Simulation summary

We ran ωB97M-V//ωB97X-D3(BJ) on the gas-phase dissociative electron attachment e⁻ + TeMe2 → TeMe + CH3⁻ (remark: not checked against measurements) and found that its thermochemical threshold energy at 0 K is 2.13 eV.

When a full inhibitor layer of imidazole (bound by imidazole → imidazole*) on amorphous SiO2 with 4.1×10¹⁴ OH/cm² (1.45 nm² surface unit cell, packing density 4.8 molecules/nm²) is calculated with rev-vdW-DF2//r²SCAN+rVV10 (remark: r2SCAN+rVV10 missed its lab check on layers' densities and losses; one patch of a glass that a learned potential made; the slab has a lower form; this layer may not form), the mean reaction energy per molecule is -0.94 eV and the reaction energy of putting back the most weakly held molecule is -0.73 eV.

We ran rev-vdW-DF2//r²SCAN+rVV10 on the reaction O-H* + Hf(NEtMe)4 → O-Hf(NEtMe)3* + HNEtMe (first ligand exchange) on hydroxylated monoclinic ZrO2(001), with 7.5 bridging OH per nm² (in-plane supercell area of 1.07 nm²) (remark: r2SCAN+rVV10 missed its lab check on barriers; crowded by its periodic images) and found that its activation barrier (from the adsorbed state) is 0.02 eV, its transition-state energy (relative to the separated reactants) is -1.87 eV and its reverse barrier (from the adsorbed products) is 0.27 eV.

When the (H_{i}–C_{O}) defect complex in alpha-Al2O3 (q = -1) is calculated with DFT (r2SCAN) (remark: such values missed their lab check), the initial-state O 1s binding-energy shift from the perfect crystal (one atom 2.3 Å from the defect's centre) is -0.52 eV, the initial-state O 1s binding-energy shift from the perfect crystal (one atom 2.5 Å from the defect's centre, the lower in value of 2 sorts there) is -0.59 eV, the initial-state O 1s binding-energy shift from the perfect crystal (one atom 2.5 Å from the defect's centre, the higher in value of 2 sorts there) is -0.49 eV, the initial-state O 1s binding-energy shift from the perfect crystal (one atom 2.6 Å from the defect's centre) is -0.79 eV, the initial-state O 1s binding-energy shift from the perfect crystal (one atom 2.7 Å from the defect's centre, the lower in value of 2 sorts there) is -0.77 eV and the initial-state O 1s binding-energy shift from the perfect crystal (one atom 2.7 Å from the defect's centre, the higher in value of 2 sorts there) is -0.50 eV.

When the gas-phase dissociative electron attachment e⁻ + AlH3(NHMe2) → AlH2(NHMe2) + H⁻ is calculated with B2GP-PLYP-D3(BJ)//ωB97X-D3(BJ) (remark: not checked against measurements), the thermochemical threshold energy at 0 K is 3.17 eV.

We ran DFT (r2SCAN) on Nb on Al's site in B2 RuAl [Pm-3m] (remark: not checked against measurements) and found that its isotropic principal value of the elastic dipole (positive if it expands the crystal) is 7.3 eV.

When a C atom (bonded to H, 2 C and Ru; one of 4 alike) of intact adsorbed tricarbonyl(1,3-cyclohexadiene)ruthenium on hydroxylated (-111) face of monoclinic-phase HfO2 bearing 2.3 terminal and 2.3 bridging OH groups per square nanometer (θ = 0.76 nm⁻²) is calculated with PBEsol ΔSCF on r²SCAN+rVV10 geometries (remark: its lab check passed, but had no case like this), the core-level C 1s binding energy (from the vacuum level of the adsorbate-free surface, calibrated to one measured line) is 290.05 eV.

We ran r²SCAN ΔSCF on r²SCAN+rVV10 geometries on an N atom (in C6H18HfN3; bonded to 2 C and Hf) of the adsorbed product of the step Hf(NMe2)4 → Hf(NMe2)3* + NMe2* on clean TiN(100) (θ = 0.86 nm⁻²) (remark: its lab check passed, but had no case like this; the program warned about the relaxation's electronic state; the product may have lower forms; the hole is probably overscreened in this small cell) and found that its core-level N 1s binding energy (from the Fermi level, calibrated to one measured line) is 399.19 eV, its core-level N 1s binding-energy shift (relative to the substrate's own line) is 1.97 eV and its final-state (screening) part of the N 1s shift (relative to the substrate's own line) is 1.38 eV.

When the aqueous cleavage of the Ge-Ge bond of GeH(GeH3)F-GeH3 (a cluster model of germanium) by OH⁻ (3 further explicit waters, etchant at 1 mol/L, associative path) is calculated with ωB97M-V/SMD//B3LYP-D4 (remark: this method missed its lab check; ωB97M-V's barriers for Ge and SiGe are far above those from measured etch rates), the Gibbs energy barrier at 25 °C (largest rise from the reactants or any minimum reached first) is 86.1 kJ/mol, the log10 of the Eyring rate per bond in s⁻¹ (25 °C, 1 mol/L of etchant) is -2.3 and the log10 of the second-order Eyring rate constant per bond in L mol⁻¹ s⁻¹ (25 °C, dilute limit) is -1.6.

When the (H_{i}–V_{O}) defect complex in ordered Hf0.5Zr0.5O2 [Pc, #7] (polar orthorhombic phase, Hf and Zr in alternate (001) planes, charge -2, spin 1/2, on the O site with 1 Hf and 2 Zr at a mean 2.11 Å, about C1 symmetry, nucleus: Zr with 1 H at 2.10 Å and 6 O at 2.10 to 2.75 Å, 3.17 Å from the atom with the most spin) is calculated with DD-PBE0 on HSE06 geometries (remark: hardly checked against measurements for such a metal; much of the isotropic part may be the PAW potential's error; the isotropic part is numerically unsure by about 3 MHz; the orbital term is left out, and may be large; the isotropic part lacks core polarization), the isotropic ⁹¹Zr hyperfine coupling a is -42.7 MHz.

When Ru(0001) with adsorbed SiH2OC(CH3)(CHC(CH3)(O)) is calculated with rev-vdW-DF2, the O-Si bond length within the adsorbate is 1.75 Å and the longest Si-H bond length within the adsorbate is 1.79 Å.

When the aqueous conversion of [Al(C3H2O4)(OH)(H2O)3] (octahedral, singlet, ligand bound by 2 carboxyl O) to [Al(C3H2O4)(OH)(H2O)2] (trigonal bipyramidal, singlet, ligand bound by 2 carboxyl O) (balanced by liquid water; ligand, in any protonation state: malonate) is calculated with LC-ωPBE-D3(BJ)/SMD//B3LYP-D4 with no outer waters (remark: not checked against measurements), the standard Gibbs energy change at 25 °C is 4.8 kJ/mol.

When Co_{B} in cubic BN (lowest-energy structure taken separately for each charge) is calculated with DD-r²SCAN (remark: not checked against measurements), the relaxation volume (charge -1, Fermi level at the valence band top) is 10.0 Å³, the relaxation volume (charge -1, Fermi level at the conduction band bottom) is 9.4 Å³, the slope of the formation energy with tensile biaxial strain in the (001) plane (charge -1, Fermi level at the valence band top) is -401 meV/% and the slope of the formation energy with tensile strain under uniaxial stress along [110] (charge -1, Fermi level at the valence band top) is -202 meV/%.

We ran DFT (r2SCAN) on ZnO (P63mc) at a doping level of 2.6×10²¹ cm⁻³ (6.25% substitution of Zn by Si) (periodically doped with neutral impurities, r2SCAN cell parameters from before doping, excluding SOC) (remark: the same calculation in HSE06 missed its lab check) and found that its rise of the absorption edge (undoped host with as many electrons in rigid bands) is 2.746 eV, its optical effective mass (undoped host with as many electrons in rigid bands) is 0.706 m_e and its unscreened plasma energy (undoped host with as many electrons in rigid bands) is 3.22 eV.

We ran ωB97M-V/C-PCM//B3LYP-D4 on H3O⁺-assisted cleavage of the In–N bond by HF in water for the In(OH)2(H2O)-NHIn(OH)2(H2O) cluster model of InN (explicit solvation by 3 extra waters, 1 molar etchant in preassociated form, bond from metal to entering group formed first) (remark: this method missed its lab check; includes the metal's uptake of water; the metal may hold too few waters; forms with a further bridge, which can be much lower, were left out) and found that its Gibbs energy of the reactant complex relative to the separated reactants (25 °C) is -125.4 kJ/mol, its Gibbs energy of the first transition state relative to the separated reactants (In-F forms, 25 °C) is -103.4 kJ/mol, its Gibbs energy of the intermediate relative to the separated reactants (with the bond whole and a new group other than water on the metal, 25 °C) is -150.4 kJ/mol, its Gibbs energy of the second transition state relative to the separated reactants (In-N breaks and H transfer, 25 °C) is -74.2 kJ/mol and its Gibbs energy of the product complex relative to the separated reactants (25 °C) is -125.2 kJ/mol.

When silicon replacing molybdenum at the pure edge (1/2)⟨111⟩ dislocation in Mo [Im-3m, #229] (slip vector 1/2⟨111⟩ on (110), line sense along ⟨112⟩, one defect per 7.7 Å of dislocation length) is calculated with RPBE on PBEsol geometries (remark: the same calculation in r2SCAN missed its lab check in other metals), the binding energy to the dislocation (positive if they attract) is 1.05 eV.

When the H-transfer step from adsorbed N2H4 to the Rh(111) surface, N2H4* → NH2NH* + H* is calculated with optB88-vdW//rev-vdW-DF2 (remark: not checked against measurements), the reaction energy (each species adsorbed separately) is -0.35 eV.

When the first intermediate in the aqueous cleavage of the Si-Ge bond of SiH(GeH3)F-GeH3 (a cluster model of SiGe) by HF2⁻ (3 further explicit waters, etchant at 1 mol/L, associative path; at this point: adduct) is calculated with ωB97M-V/SMD//B3LYP-D4, the Si-Ge Wiberg bond order (bond to the leaving group) is 0.94, the intrinsic atomic orbital charge on the central Si is 0.88 e and the intrinsic atomic orbital charge on the leaving Ge is 0.16 e.

We ran LDA on r²SCAN+rVV10 geometries on a 180° wall with an (010) wall plane in the polar o-phase (Pca2_1) of Hf0.5Zr0.5O2 (with the tetragonal pattern kept and the polar layers shifted by half a cell, cations ordered in planes that alternate along c, at -2% biaxial strain across the polar axis) (remark: not checked against measurements) and found that its wall energy is 358 mJ/m² and its barrier for the whole wall to move one step (with oxygen staying in its cation tetrahedron) is 50.9 mJ/m².

When MoCl5 adsorbed on a full inhibitor layer of ethanol (bound by EtOH + OH* → C2H5O* + H2O; 4.7 per nm²), less one molecule per cell, on amorphous Ta2O5 with 4.7×10¹⁴ OH/cm² (in-plane cell area 1.27 nm², pressure of the gas 10 Pa) is calculated with transition-state theory on HSE06-D3(BJ)//r²SCAN+rVV10 (remark: not checked against measurements; it binds more strongly between the inhibitors; one patch of a glass that a learned potential made; rates may be too high at low temperature; the slab has a lower form; with estimated vibrations), the log10 of the equilibrium fractional coverage by the intact molecule, ignoring reactions (400 °C) is -4.5.

We ran a collision-limit estimate on r²SCAN-D4//PBE0-D3(BJ) on the gas-phase reaction GaH2(tBu) → GaH2 + tBu (remark: not checked against measurements) and found that its log10 of an upper bound on the high-pressure rate constant in s⁻¹ (200 °C) is -7.9, its log10 of an upper bound on the high-pressure rate constant in s⁻¹ (300 °C) is -3.3 and its log10 of an upper bound on the high-pressure rate constant in s⁻¹ (400 °C) is -0.2.

When O at an interstitial site in amorphous In-Zn oxide (In:Zn = 1:5 at. ratio) (at a site where it rests at charge 0 as a peroxide ion, with O bonded to Zn at 1.99 Å, In at 2.21 Å, and O bonded to Zn at 2.03 Å, In at 2.20 Å, In at 2.47 Å, Fermi level at the conduction band minimum, against ½O2) is calculated with DFT (r2SCAN) (remark: a learned potential made the glass; not checked against measurements, and a related check on crystals missed; a single hole may be bound too weakly; one site in one model; includes a lasting rearrangement of the glass), the formation energy (charge -1) is 0.08 eV.

When LiBi [P4/mmm] ((001) top surface, current along [100], single crystal with fully diffuse surfaces) is calculated with r²SCAN + a Boltzmann size-effect model (remark: not checked against measurements; its bulk resistivity comes from a calculation that missed its lab check), the square-wire resistivity at 295 K (5 nm wide) is 16.0 μΩ cm, the square-wire resistivity at 295 K (10 nm wide) is 12.9 μΩ cm and the square-wire resistivity at 295 K (20 nm wide) is 11.4 μΩ cm.

When MnP-type NiSi with Cu substituted on Ni sites at the (110) twin boundary (replacing nickel 2.9 Å from the grain-boundary plane, one solute atom for every 0.68 nm²) is calculated with DFT (r2SCAN) (remark: not checked against measurements), the segregation energy from a substitutional site in bulk NiSi (negative if bound) is -0.09 eV.

When gaseous SiH(NHMe)⁺ (doublet, cation of: hydrido(methylamido)silicon) is calculated with ωB97X-D3(BJ), the Hirshfeld charge on the Si atom is 0.73 e, the Hirshfeld charge on the lone H on the central Si is 0.04 e, the Hirshfeld charge on the methylamido ligand is 0.23 e, the Hirshfeld spin population on the Si atom is 0.80, the Hirshfeld spin population on the lone H on the central Si is 0.13 and the Hirshfeld spin population on the methylamido ligand is 0.07.

When the gas-phase reaction Cu(dmap)2 + HF → CuF(dmap) + Hdmap (dmap: 1-dimethylamino-2-propoxo) is calculated with transition-state theory on ωB97M(2)//PBE0-D3(BJ) (remark: not checked against measurements; the saddle lies below the separated products; the reactants first form a complex; the barrier from the reactants' complex may be much higher), the log10 of the rate per molecule in s⁻¹ under 100 Pa of the co-reactant (200 °C) is 4.0, the log10 of the rate per molecule in s⁻¹ under 100 Pa of the co-reactant (300 °C) is 5.1 and the log10 of the rate per molecule in s⁻¹ under 100 Pa of the co-reactant (400 °C) is 5.8.

We ran HSE06 ΔSCF on r²SCAN geometries on a Ga atom (with a share of the trapped electrons; neighbours O at 1.86, 1.87 and 1.89 Å; nearest metal Ga at 2.40 Å; 2.95 Å from the defect) at interstitial H (charge -1; as a hydroxyl; nearest metals Zn at 2.6 Å, In at 2.6 Å, In at 2.7 Å, Ga at 3.0 Å and Ga at 3.1 Å) in amorphous InGaZnO_x (In/Ga/Zn molar ratio 1/3/2) (remark: not checked against measurements; a learned potential made the glass; metals trap two of the electrons, and in HSE06 such forms are almost never as stable as charge +1; without the cell's charged background, about 0.2 eV higher per unit of positive charge) and found that its core-level Ga 2p binding-energy shift (relative to its element's mean in the defect-free film) is -0.65 eV.

We ran HSE06 on r²SCAN+rVV10 geometries on Al0.83Sc0.17N in the flat-layer P6_3/mmc-type hexagonal structure (planarity imposed), 2.08% of cation sites occupied by Gd (cell and ions relaxed to zero stress, single Al39Sc8GdN48 SQS cell) (remark: not checked against measurements; 4f levels left out) and found that its highest filled level relative to the wurtzite phase's (aligned at the anions) is 1.33 eV and its lowest empty level relative to the wurtzite phase's (aligned at the anions) is -0.27 eV.

When an isolated neutral Mg–S atom pair (lowest-energy state found, classical scattering from the repulsive branch, as a function of c.m. collision energy) is calculated with scalar-relativistic LDA (remark: not checked against measurements), the momentum-transfer cross section (at 100 eV) is 2.63 Å², the momentum-transfer cross section (at 300 eV) is 1.42 Å², the momentum-transfer cross section (at 1000 eV) is 0.659 Å² and the momentum-transfer cross section (at 3000 eV) is 0.262 Å².

When an isolated pair of neutral K and Pb atoms (lowest electronic state found, head-on collision, by centre-of-mass energy) is calculated with scalar-relativistic r²SCAN (remark: not checked against measurements), the distance of closest approach (at 300 eV) is 0.890 Å, the distance of closest approach (at 1000 eV) is 0.641 Å and the distance of closest approach (at 3000 eV) is 0.4487 Å.

We ran PBEsol + defect scattering theory on off-center O_Si in Ti5Si3 [P63/mcm, #193] (remark: not checked against measurements; only the initial slope, as a whole at.% may add far less) and found that its residual resistivity in the dilute limit (averaged over directions) is 47.8 μΩ cm per at.%.

When an O atom (bonded to 4 In; 2.46 Å from the defect) at an O vacancy holding one H (charge +1; as H on metal; the missing O was bonded to 3 In and 1 Zn; nearest metals Zn at 2.1 Å, In at 2.1 Å, In at 2.6 Å, In at 2.8 Å and Ga at 3.0 Å) in amorphous InGaZnO4 is calculated with DFT (r2SCAN) (remark: such values missed their lab check; a learned potential made the glass; the structure isn't a minimum in HSE06), the quadrupole coupling C_Q of ¹⁷O is -2.86 MHz and the field-gradient asymmetry η is 0.30.